Simulation summary

Formula; Symmetry; Theory; Remark; Formation enthalpy [eV/atom]
CuLi₂Rh₃S₆; R3̄; SCAN; doubtful: it includes the strain energy of another functional's geometry; -0.79